## ZrNiGe2 (100) in Pmn2_1, no. 31, 7.9 Å thin film
PBE results
work function: 4.07 eV

## Si4GeC3 in P-43m, no. 215, Al_Si, 1/16 substitution
LDA results
remark: doubtful: it includes the strain energy of another functional's geometry
substitution energy: 0.44 eV